Computed values

When a (110)-oriented surface of In1 Se4 Sn2 (No. 122) (3.5 Å slab) is calculated with HSE06 hybrid DFT, the density of states N(E) averaged over approximately E_F ± 0.2 eV is 0.270 states/eV per atom. We ran r²SCAN+SOC on a (11-20)-oriented surface of Ba1 Pt1 Zn1 (No. 194) (8.8 Å slab) and found that its density of states N(E) averaged over approximately E_F ± 0.2 eV is 0.418 states/eV per atom. We ran HSE06 hybrid DFT on a (110)-oriented surface of Mo1 W8 (No. 139) (6.7 Å slab) and found that its density of states N(E) averaged over approximately E_F ± 0.2 eV is 0.672 states/eV per atom. We ran r2SCAN meta-GGA on a (100)-oriented surface of Ba1 In5 Ir2 (No. 71) (10.9 Å slab) and found that its density of states N(E) averaged over approximately E_F ± 0.2 eV is 0.526 states/eV per atom. We ran r2SCAN meta-GGA on the (0001) surface of TaNb2Co9 (R-3m) (6.2 Å film) and found that its density of states N(E) averaged over approximately E_F ± 0.2 eV is 0.709 states/eV per atom, its DOS spin polarization near E_F is -30.20 % and its largest on-site spin moment is 1.370 μ_B. We ran HSE06 hybrid DFT on a (100)-oriented surface of Ag12 Au2 In5 (No. 12) (13.1 Å slab) and found that its density of states N(E) averaged over approximately E_F ± 0.2 eV is 0.299 states/eV per atom. We ran GAM on the (100) surface of NbPt (Pmma) (9.2 Å film) and found that its density of states N(E) averaged over approximately E_F ± 0.2 eV is 1.118 states/eV per atom. We ran HSE06+D3(BJ) on HfNbSnS6 (P312) and found that its density of states N(E) averaged over approximately E_F ± 0.2 eV is 0.149 states/eV per atom. We ran optB86b-vdW on a (001)-oriented surface of S2 Sc3 Se1 (No. 71) (5.6 Å slab) and found that its density of states N(E) averaged over approximately E_F ± 0.2 eV is 0.925 states/eV per atom. We ran DFT (PBEsol) on a (311)-oriented surface of Rh3 Sc1 (No. 221) (5.8 Å slab) and found that its density of states N(E) averaged over approximately E_F ± 0.2 eV is 1.205 states/eV per atom. We ran N12 on a (100)-oriented surface of Ir1 Si2 Ti2 (No. 127) (12.2 Å slab) and found that its density of states N(E) averaged over approximately E_F ± 0.2 eV is 0.582 states/eV per atom. When Al1 Cr2 Fe1 (No. 216) is calculated with optB86b-vdW (remark: doubtful), the density of states N(E) averaged over approximately E_F ± 0.2 eV is 0.767 states/eV per atom, the mean Fermi speed is 2.160 10⁵ m/s, the DOS spin polarization near E_F is -72.38 % and the largest on-site spin moment is 1.117 μ_B. We ran r2SCAN meta-GGA on a (110)-oriented surface of Al4 Pd1 Si1 (No. 141) (6.3 Å slab) and found that its density of states N(E) averaged over approximately E_F ± 0.2 eV is 0.328 states/eV per atom. When an atomically thin sheet of Pd1 Pt1 Se1 Te3 (No. 156) (3-layer slab) is calculated with r2SCAN meta-GGA, the density of states N(E) averaged over approximately E_F ± 0.2 eV is 0.429 states/eV per atom. When a (0001)-oriented surface of Al1 Cu1 W1 (No. 151) (10.6 Å slab) is calculated with HSE06 hybrid DFT, the density of states N(E) averaged over approximately E_F ± 0.2 eV is 0.464 states/eV per atom. We ran HSE06 hybrid DFT on the (001) surface of Hf6MnZn5 (Immm) (13.7 Å film) and found that its density of states N(E) averaged over approximately E_F ± 0.2 eV is 0.539 states/eV per atom. When Ba1 Cu4 P2 (No. 166) is calculated with r2SCAN meta-GGA, the density of states N(E) averaged over approximately E_F ± 0.2 eV is 0.239 states/eV per atom. When Nb1 Rh3 Ti2 (No. 123) is calculated with rMS-RPBEl, the density of states N(E) averaged over approximately E_F ± 0.2 eV is 0.920 states/eV per atom. When a (100)-oriented surface of Ge1 La1 (No. 63) (9.1 Å slab) is calculated with HISS, the density of states N(E) averaged over approximately E_F ± 0.2 eV is 0.629 states/eV per atom. When a (11-20)-oriented surface of C4 Nb1 Si1 Ta2 (No. 156) (4.9 Å slab) is calculated with SOGGA, the density of states N(E) averaged over approximately E_F ± 0.2 eV is 0.228 states/eV per atom. We ran DFT-LDA on a slab model of the (110) surface of Al5 Co2 Ir2 Ni1 (~8 Å slab cut parallel to {101} of the tetragonal parent structure, with Pt occupying the outermost Al sites) and found that its density of states N(E) averaged over approximately E_F ± 0.2 eV is 0.716 states/eV per atom, its DOS spin polarization near E_F is -20.55 % and its largest on-site spin moment is 1.062 μ_B. When As2 In5 N3 (No. 166) is calculated with r²SCAN+D4, the density of states N(E) averaged over approximately E_F ± 0.2 eV is 0.241 states/eV per atom. When a (010)-oriented surface of B4 Co2 Ta1 (No. 71) (7.8 Å slab) is calculated with BEEF-vdW, the density of states N(E) averaged over approximately E_F ± 0.2 eV is 0.478 states/eV per atom. When a (110)-oriented surface of Fe3 Ni2 Pt1 (No. 123) (3.6 Å slab) is calculated with HSEsol, the density of states N(E) averaged over approximately E_F ± 0.2 eV is 0.286 states/eV per atom and the largest on-site spin moment is 3.487 μ_B.